Simulation summary

ωB97M-V//ωB97X-D3(BJ) predicts that F⁻ production by DEA to gas-phase SiF₂I with SiFI as the neutral fragment (remark: not checked against measurements) has a minimum energy thermochemically required for the reaction at 0 K of 1.17 eV.